| crystal | space group | functional | result | experimental value |
|---|---|---|---|---|
| Cu2Al | P-62m | r²SCAN | formation energy per atom -0.17 eV per atom | Cu2Al (γ): formation enthalpy = -68.9 kJ/mol |
| Sn2OS | P4/nmm | HSE06+D3 | magnetic moment per atom 0.00 Bohr magnetons per atom | - |